{"compound": "ordered Ga0.25Al0.75P", "space_group": "P-43m, cubic", "system": "point defect Cu_{Al}, alloy with an ordered atomic arrangement", "method": "DD-RSH-CAM", "remark": "less sure for a partly filled d or f shell; this method missed its lab check", "transition level above valence band (0/-1) [eV]": 0.46, "transition level below conduction band (0/-1) [eV]": 2.00, "transition level above valence band (-1/-2) [eV]": 1.84, "transition level below conduction band (-1/-2) [eV]": 0.62}
{"compound": "rutile GeO2", "system": "N_{O}-V_{O}, charge 0, spin 1/2, about C2v symmetry, nucleus: Ge with 1 N at 1.80 Å and 4 O at 1.82 to 1.93 Å, 3.65 Å from the atom with the most spin, mean of 2 alike", "method": "DD-PBE0 on HSE06 geometries", "remark": "this charge is never the stable one; the isotropic part lacks core polarization", "isotropic ⁷³Ge hyperfine coupling a [MHz]": -65.1, "axial ⁷³Ge hyperfine coupling b (A∥ = a + 2b) [MHz]": -3.97}
{"compound": "gas-phase reaction HfCl3F + HCl → HfCl4 + HF", "method": "PBE0-D3(BJ)//ωB97X-D3(BJ)", "remark": "the same calculation in ωB97M-V missed its lab check on activation energies; the saddle lies below the separated products", "activation enthalpy at 298 K (from separated reactants, singlet path) [kJ/mol]": 13.9}
{"compound": "low quartz (SiO2)", "system": "C_{Si}-F_{i}, net spin moment: 1 μB for charge -2, 0 μB for charge -3", "method": "r2SCAN", "remark": "it has rearranged away from the named sites; the pair isn't bound at some charges; an unsure charge correction; one vibration describes it poorly; from an extrapolated curve; such values missed their lab check", "Huang Rhys factor (charge -3, from the geometry of charge -2)": 75}
{"compound": "aqueous conversion of [Zn(NO3)3(H2O)3]⁻ (octahedral, singlet, ligand bound by 3 O) to [Zn(NO3)3(H2O)]⁻ (octahedral, singlet, ligand bound by 5 O)", "system": "balanced by liquid water; ligand, in any protonation state: nitrate", "method": "LC-ωPBE-D3(BJ)/SMD//B3LYP-D4 with no outer waters", "remark": "not checked against measurements", "standard Gibbs energy change at 25 °C [kJ/mol]": -14.0}
{"compound": "free-standing (100) slab of antipolar orthorhombic (Pbca) Hf0.5Zr0.5O2 with 6 cation layers", "system": "indexing cell 10.0 × 5.2 × 5.1 Å, Hf–Zr alternating-plane order, faces terminated with 1 × (2 N in place of 3 O) each per 27 Å² cell", "method": "r²SCAN+rVV10", "remark": "not checked against measurements; the k-mesh can miss a band edge", "ionisation energy (face with the higher vacuum level) [eV]": 6.52, "ionisation energy (face with the lower vacuum level) [eV]": 5.17, "electron affinity (face with the higher vacuum level) [eV]": 4.05, "electron affinity (face with the lower vacuum level) [eV]": 2.70, "calculated band gap (counting any surface states) [eV]": 2.5}
{"compound": "β-Si3N4(0001) surface with 6.0 NH2 and 6.0 NH groups per nm²", "system": "C atom (in a molecule with no bond to the surface; bonded to 3 H and N; one of 4 alike) of intact adsorbed W(NtBu)2(NMe2)2, adsorbed at a surface density of 0.67 × 10¹⁴ per cm²", "method": "r²SCAN on r²SCAN+rVV10 geometries", "Bader charge of C (ground state) [e]": 0.35, "Bader charge of C (with the core hole, counting its charge) [e]": -0.79, "adsorbate's gain of Bader electrons with the core hole (which overstates the charge transfer)": 0.06, "range of the initial-state C 1s shifts over the like atoms (highest less lowest) [eV]": 0.22}
{"compound": "monoclinic ZrO2", "space_group": "P21/c, monoclinic", "system": "Cl_{O}-Sc_{Zr}, charge -1, spin 1/2, on the O site with 3 Zr at a mean 2.09 Å, about C1 symmetry, nucleus: Zr with 6 O at 2.11 to 2.28 Å and 1 Cl at 2.44 Å, with the most spin", "method": "PBEsol on HSE06 geometries", "remark": "hardly checked against measurements for such a metal; the orbital term is left out, and may be large; the isotropic part lacks core polarization", "axial ⁹¹Zr hyperfine coupling b (A∥ = a + 2b) [MHz]": -8.83}
{"compound": "V_OH defect (one H inside an O vacancy) in a-In-Ga-Zn-O with In:Ga:Zn = 2:1:2", "system": "averaged across sites", "method": "HSE06 (relaxed in HSE06) + transition-state theory with r²SCAN prefactors", "remark": "a learned potential made the glass; not checked against measurements; in r2SCAN it would probably ionise first at some sites", "log10 of the lowest-barrier hop's rate per second (charge +1, from H on metal to a hydroxyl, at 100 °C)": -2.4, "log10 of the lowest-barrier hop's rate per second (charge +1, from H on metal to a hydroxyl, at 250 °C)": 2.0}
{"compound": "the reaction CH3CH(CH3)OH* → CH3CH(CH2)OH* + H* on Ru(0001) precovered with 5.9 Cl per nm²", "system": "1.02 nm² cell", "method": "rev-vdW-DF2", "C-H distance in the transition state (breaking bond) [Å]": 1.58, "magnitude of the transition state's imaginary frequency (rigid slab) [cm-1]": 923, "net Bader charge on the adsorbate in the transition state [e]": -0.08, "zero-point correction to the forward barrier [eV]": -0.17}
{"compound": "wurtzite GaN", "space_group": "P63mc", "system": "As on N's site next to interstitial H, charge 0, spin 1/2, about Cs symmetry, nucleus: N with 4 Ga at 1.93 to 1.95 Å, 4.75 Å from the atom with the most spin, mean of 2 alike", "method": "PBEsol on HSE06 geometries", "remark": "this charge is never the stable one", "isotropic ¹⁴N hyperfine coupling a [MHz]": 8.27, "axial ¹⁴N hyperfine coupling b (A∥ = a + 2b) [MHz]": 0.47, "quadrupole coupling eQVzz/h of ¹⁴N [MHz]": -0.35, "net spin on the atom (in its Voronoi cell) [electrons]": 0.012}
{"compound": "an extra Zn atom in amorphous HfO2", "system": "Fermi level at mid-gap", "method": "HSE06 on r²SCAN geometries", "remark": "not checked against measurements; a learned potential made the glass", "most stable charge state [e]": 2}
{"compound": "reaction TiCpCl3* + H* → TiCpCl2* + HCl* on Si/Ti-terminated Ti5Si3(0001)", "method": "optB88-vdW//rev-vdW-DF2", "remark": "this method puts whole depositions too far uphill; the program warned about an electronic state; an adsorbate's ring lies on the surface, and has nearly left its metal", "reaction energy (each species adsorbed separately) [eV]": 1.28}
{"compound": "bilayer of MoSSe (S-Mo-Se from the bottom) on MoSSe (Se-Mo-S from the bottom) sliding from AbA BcB to AbA CaC stacking", "system": "1 GPa pressure applied perpendicular to the layers, first letter is the lowest site, anion sites in capitals", "method": "LDA", "remark": "not checked against measurements", "2D elastic constant C11 of one layer [N/m]": 135.2, "2D elastic constant C12 of one layer [N/m]": 29.4}
{"compound": "amorphous indium zinc oxide with an atomic In:Zn ratio of 1:5", "system": "O atom (neighbours Zn at 1.93 Å (which has 3 O), Zn at 2.01 Å (5 O), In at 2.03 Å (4 O); 2.36 Å from the defect) at an O vacancy with one H 3.3 Å away (charge 0; as H on metal; the missing O was bonded to 4 Zn; the metals nearest to the vacant site are In at 1.8 Å, Zn at 2.0 Å, Zn at 2.1 Å, In at 2.5 Å and Zn at 3.4 Å)", "method": "HSE06 on r²SCAN geometries", "remark": "not checked against measurements; a learned potential made the glass; it may ionize in a larger cell; this form is never the stable one in HSE06", "isotropic ¹⁷O hyperfine coupling [MHz]": -13.5, "principal ¹⁷O hyperfine value (smallest in size) [MHz]": 1.6, "principal ¹⁷O hyperfine value (middle in size) [MHz]": 1.8, "principal ¹⁷O hyperfine value (largest in size) [MHz]": -44.0}
{"compound": "Ti substituting for Ni at the Σ11 (113)[1-10] symmetric tilt grain boundary in fluorite NiSi2", "system": "substituting for Ni 1.3 Å from the boundary plane, one solute atom per 0.72 nm²", "method": "r2SCAN", "remark": "not checked against measurements", "segregation energy from its most stable form, off the lattice sites beside an empty Ni site, in bulk NiSi2 (negative if bound) [eV]": -0.95}